Computed values

Formula & Symmetry & Case & Method & Remark & Result \\
\hline
fluorine substituting for oxygen in amorphous InGaZnO$_{4}$ & - & O site, original bond lengths 1.81 Å (Ga), 2.00 Å (Zn), 2.10 Å (In) & HSE06 (relaxed in HSE06) & a learned potential made the glass; not checked against measurements; one site in one model & Fermi level, counted upwards from the conduction band minimum, at which the ion takes two electrons and parts into a neutral O vacancy and a distant ion (charge +1) 0.32 eV \\
bare Co(0001) & - & surface Co atom (bonded to 9 Co, and to Mo of the adsorbate; 0.1 Å below the adsorbate-free surface's top heavy atom) beside the adsorbed product of the step MoO2Cl2 → MoO2Cl* + Cl*, coverage 1.19 per nm² & r2SCAN+rVV10 & the product may have lower forms & shortest Co–Co bond length 2.35 Å; length of the longest cobalt–cobalt bond 2.61 Å; surface–adsorbate Co–Mo bond length 2.27 Å \\
TaSi$_{2}$ (tantalum disilicide) & P6$_{2}$22 & Cr diffusion via vacancies, substitutional on the Ta site, paired with V_Ta & RPBE on r2SCAN geometries & - & transition-state chromium magnetic moment 0.76 Bohr magnetons \\
reaction Rh(C2H4)2(acac)* → Rh(C2H4)(acac)* + C2H4* on Rh(111) precovered with 10.2 H per nm² & - & 1.57 nm² cell, acac: acetylacetonate & harmonic transition-state theory on rev-vdW-DF2 & this method missed its lab check on clean surfaces' barriers; DFT didn't follow the whole path; may be too fast, as any rise to the separated fragments isn't counted & log₁₀ of the forward rate constant k$_{f}$ (s⁻¹) at 200 °C 8.7; log₁₀ of the forward rate constant k$_{f}$ (s⁻¹) at 300 °C 9.7; log₁₀ of the forward rate constant k$_{f}$ (s⁻¹) at 400 °C 10.4; base-10 logarithm of the reaction probability per incident gas molecule at 300 °C, if not blocked by the layer 0.0 \\